Calculated properties

GGA-PBEsol gives HfTaGaC (P-3m1) an average DOS within approximately ±0.2 eV of the Fermi level of 0.279 states/eV per atom.

PET-OMat-S (machine-learned potential) predicts that Nb4W2Ta3 (P-3m1) has a Hill shear modulus of 29.21 GPa, a Young's modulus (Voigt–Reuss–Hill average) of 83.50 GPa, an elastic stiffness coefficient c11 of 230.4 GPa, an elastic stiffness coefficient c12 of 173.4 GPa, an elastic stiffness coefficient c13 of 180.4 GPa and an elastic stiffness coefficient c33 of 239.7 GPa.

HSE gives NaIn2Br3 (C2/m) (C2 ordered phase, 50% dissimilar pairs) a density of 4.018 g/cm^3, a mean NN distance of 3.107 Å, a unit cell dimension a of 7.921 Å, a b of 13.57 Å, a c-axis length of 7.998 Å and a cell angle beta (conventional cell) of 108.8 °.

GGA-PBEsol predicts that ordered Mg0.25Cd0.75S (P21/m) has a mean atomic volume of 19.2 Å³ per atom.